DFT results

PBE0-D3(BJ)/SMD//B3LYP-D4 gives the aqueous reaction of the H2PO4⁻ ion with B(OH)2-OSi(OH)3 (a model cluster for borosilicate glass) that breaks the B–O bond (3 additional explicit water molecules, 1 M etchant, associative mechanism) (remark: this method missed its lab check; the change with temperature is unreliable) a log10 of the Eyring rate constant per bond (s⁻¹) at 80 °C and 1 M etchant of 6.0 and a log10 of the Eyring rate constant per bond (s⁻¹) at 160 °C and 1 M etchant of 5.5.
DFT (r2SCAN) gives a Zn atom (bonded to 4 O; 3.85 Å from the defect) at interstitial H (charge -1; as H on metal; nearest metals Zn at 1.7 Å, Zn at 1.7 Å, Ga at 2.5 Å, Zn at 3.0 Å and Ga at 3.2 Å) in amorphous In-Ga-Zn-O (In:Ga:Zn = 1:1:2) (remark: such values missed their lab check; a learned potential made the glass; usually not the lowest form at this charge) a ⁶⁷Zn quadrupole coupling constant (C_Q) of -19.7 MHz and an EFG asymmetry parameter η of 0.35.
HSE06 on r2SCAN geometries gives a Ga atom (bonded to 4 O; 2.89 Å from the defect) at an O vacancy holding one H (charge +1; as H on metal; the missing O was bonded to 2 In and 1 Ga; nearest metals In at 2.0 Å, In at 2.2 Å, Ga at 2.9 Å, Ga at 3.1 Å and Zn at 3.2 Å) in low-density a-InGaZnO4 model with ρ = 5.53 g·cm⁻³ (remark: such values missed their lab check; a learned potential made the glass) a ⁷¹Ga C_Q of 15.3 MHz.
RPBE//rev-vdW-DF2 gives the reaction of adsorbed cyclo[CCH(O)CH2CH2CCHCH2CH2] with adsorbed O to adsorbed cyclo[CCH(O)CH2CH2CCHCH2CH] and OH on Ir(111) (remark: not checked against measurements) a reaction energy at infinite separation of the adsorbed species of -0.35 eV.